* hexagonal CrVN$_{2}$Cl$_{2}$ (space group P-6m2): rev-vdW-DF2 (remark: not the ground state) formation energy -0.44 eV per atom
* trigonal Ti$_{6}$C$_{5}$N (space group P-3m1): PW91 (remark: doubtful: it includes the strain energy of another functional's geometry) formation energy -1.08 eV per atom